Simulation summary

tetragonal AgBaBi (space group #129), (100) surface plane, film thickness 7.5 Å / DFT-LDA / conduction band minimum below the vacuum level 2.99 eV
orthorhombic KNa2P (space group #59), (010) surface plane, film thickness 6.4 Å / r2SCAN meta-GGA / conduction band minimum below the vacuum level 1.97 eV
orthorhombic CsLi2Sb (space group #59), (100) surface plane, film thickness 9.5 Å / r²SCAN+SOC / conduction band minimum below the vacuum level 1.94 eV
monoclinic Al2FeLiO6 (space group #12), (010) surface plane, film thickness 16.8 Å / r2SCAN meta-GGA (remark: not the ground state) / conduction band minimum below the vacuum level 5.47 eV
orthorhombic MgO3Se (space group #62), (100) surface plane, film thickness 5.9 Å / DFT (PBEsol) / conduction band minimum below the vacuum level 3.32 eV
monoclinic CuS3SrY (space group #11), (010) surface plane, film thickness 5.8 Å / r2SCAN meta-GGA / conduction band minimum below the vacuum level 3.21 eV
AuInTe2, neutral missing Au atom in a sheet, 32-atom simulation cell / r²SCAN+D3(BJ) / conduction band minimum below the vacuum level 4.67 eV
trigonal AlHSiSr (space group #156), (11-20) surface plane, film thickness 4.2 Å / HSE06 hybrid DFT / conduction band minimum below the vacuum level 2.96 eV
trigonal CaIr2O6 (space group #162), (10-11) surface plane, film thickness 13.2 Å / r2SCAN meta-GGA (remark: doubtful) / conduction band minimum below the vacuum level 5.27 eV
orthorhombic Ag2Se3Sn (space group #44), (010) surface plane, film thickness 18.9 Å / HLE17 / conduction band minimum below the vacuum level 6.35 eV
trigonal FeMo2O8Rb (space group #147), (10-10) surface plane, film thickness 14.8 Å / HSE06 hybrid DFT (remark: not the ground state) / conduction band minimum below the vacuum level 4.01 eV
rhombohedral AuCsF6 (space group #166), (11-20) surface plane, film thickness 16.1 Å / vdW-DF3-opt1 / conduction band minimum below the vacuum level 6.36 eV
monoclinic ordered ZrSe1.5Te0.5 (space group #9), 2D sheet, 1-layer slab / rVV10 / conduction band minimum below the vacuum level 5.11 eV
F8MgO2V2, 2D sheet / SOGGA / conduction band minimum below the vacuum level 6.25 eV
tetragonal Ba2HfO4 (space group #139), (001) surface plane, film thickness 20.0 Å / HSE06@PBE (remark: doubtful: the cell, or its vacuum, may be too small for this result) / conduction band minimum below the vacuum level 0.82 eV
trigonal MgO3Zn2 (space group #164), (10-10) surface plane, film thickness 10.4 Å / HSE06 hybrid DFT / conduction band minimum below the vacuum level 4.64 eV